First-principles data

TlBiF₆ (Fm3̄m) | G0W0 with spin-orbit coupling | theoretical Eg 3.87 eV